TiHfC2 in Pmmn, +0.75% biaxial strain in the (010) plane | GGA-PBE | longest C–neighbour distance in the first coordination sphere 2.331 Å | out-of-plane strain ε_⊥ for the (010) orientation -0.334 %
Mg2CdAsP in Pmm2, -2.4% uniaxial strain along [010] | GGA-PBEsol | longest As–neighbour distance in the first coordination sphere 2.763 Å | average lateral strain 0.627 %
ZnTe in F-43m, +3% biaxial strain in the (001) plane, other dimensions held | HSE06@PBE | calculated smallest direct gap 1.831 eV [lab value: unstrained ZnTe (F-43m): band gap = 2.2 eV (approximate)]
cubic Cs3Sb in Fm-3m, +1.6% biaxial strain in the (110) plane | GGA-PBE | volumetric mass density 4.136 g cm⁻³ | average nearest-neighbour interatomic distance 4.041 Å | distance from antimony to the closest atom in its first coordination shell 4.036 Å | longest Sb–neighbour distance in the first coordination sphere 4.123 Å | out-of-plane strain ε_⊥ for the (110) orientation -0.899 % [lab value: unstrained Cs3Sb (cubic, Fm-3m): density = 4.4 g/cm³]
SnZnPAs in P3m1 | LDA | calculated bandgap energy 0.00 eV
ScInN2 in R-3m | GGA-PBE (remark: without LO-TO splitting) | highest optical phonon frequency at Γ 559 cm-1
GaPb2SbO6 in P4/mmm, +0.75% uniaxial strain along [110] | GGA-PBEsol | volume 12.6 Å^3/atom
Ge3Sn2C3 in P3m1 | RPBE | DOS near E_F (about ±0.2 eV) 0.186 states/eV per atom
NiClI in R3m | LDA | wavenumber of the lowest-lying optical phonon at the Brillouin zone centre (negative if imaginary) 115.6 cm-1
Mn3Pb2O8 in R-3m | r²SCAN | net magnetic moment μ 0.69 μ_B/atom
BiAs2SbSe3Te3, 2D form | HSE06@PBE | calculated bandgap energy 1.05 eV
Al3As2Sb in Imm2 | PET-MAD-S 1.6 (machine-learned potential) | Voigt–Reuss–Hill shear modulus 34.95 GPa | Hill Young's modulus E_H 87.91 GPa
Zn3HgTe4 in Amm2, Imm2 order | HSE06@PBE | calculated bandgap energy 1.41 eV
Pd3Ag3Sn2 in Pmm2 | GGA-PBE | volume 18.0 Å^3/atom
RuCoNi in P21/m, +0.5% biaxial strain in the (100) plane | GGA-PBEsol | a 4.331 Å | b 2.568 Å | c-axis length 6.203 Å | volumetric mass density 10.53 g cm⁻³ | average nearest-neighbour interatomic distance 2.484 Å | distance from cobalt to the closest atom in its first coordination shell 2.477 Å
InCuAg2 in P-6m2, at 4 GPa | LDA | volume 16.0 Å^3/atom
WSeTe in P-6m2, +1% biaxial strain in the (0001) plane | LDA (remark: doubtful: the gap is so narrow that the bands may be crossed or inverted) | calculated smallest direct gap 0.077 eV
Al2GaInSb4 in P3m1, P3m1 order with 30% unlike pairs | PBEsol+D3(BJ) (remark: doubtful: it includes the strain energy of another functional's geometry) | energy difference ΔE with respect to the P3m1 arrangement having 20% dissimilar-atom pairs -0.824 meV/atom
GaIn2As3 in I-4m2 | MACE-MPA-0 (machine-learned potential) | volume 27.8 Å^3/atom
Tl2BiSbS4 in C2/m, +1.5% shear strain between [100] and [010] | GGA-PBEsol | calculated bandgap energy 0.00 eV
hexagonal BN, +3.6% shear strain between [1-100] and [11-20] | GFN1-xTB (tight binding) | E(ε) − E(0) 11.21 meV/atom | stress in shear 10.86 GPa
NbTaLi2O6 in Fm-3m | GGA-PBEsol (remark: without LO-TO splitting) | highest optical phonon frequency at Γ 977 cm-1
Ni3Fe2Mn in Pmmm | r²SCAN | net magnetic moment μ 1.80 μ_B/atom
YFeGe2O7 in C2/m | r²SCAN | calculated E_CBM − E_VBM over the mesh k-points only (may exceed the true E_g, taken as 0 if below 0.1 eV) 2.04 eV